Computed values

Within DFT-LDA, Hg$_{2}$PdTa (P4/mmm) is found to have an electronic DOS in a window of about ±0.2 eV centered on the Fermi energy of 1.057 states/eV per atom and an average Fermi velocity of 3.148 10⁵ m/s. Within SG4, Co5 Nb1 Ru1 W1 (Pmm2) (remark: doubtful: the average over energy may be far from the value at the Fermi level itself, and can even change the other way) is found to have an electronic DOS in a window of about ±0.2 eV centered on the Fermi energy of 0.891 states/eV per atom. AlNb$_{3}$N (Cmcm) (on the lattice of Nb3GaN) was studied in HSEsol, where its electronic DOS in a window of about ±0.2 eV centered on the Fermi energy equals 0.419 states/eV per atom. Within r2SCAN meta-GGA, As$_{4}$Te$_{3}$ (R$\bar{3}$m) (+0.8% biaxial strain in the (0001) plane) is found to have an electronic DOS in a window of about ±0.2 eV centered on the Fermi energy of 0.071 states/eV per atom, an energy relative to the unstrained structure of 0.898 meV/atom and a mean in-plane stress σ$_{∥}$ (positive = tensile) of 0.674 GPa.